Simulation summary

Within LDA (VWN)+SOC, PtPdZr4 (space group P4/mmm) is found to have a density of states within about 0.2 eV of the Fermi energy of 0.625 states/eV per atom.